Calculated properties

According to RPBE, Al diffusion along the Σ5 (001) twist grain boundary in fcc Ir (remark: the same calculation in r2SCAN missed its lab check) has a segregation energy relative to the most stable site in bulk Ir (negative = favourable) of -0.21 eV.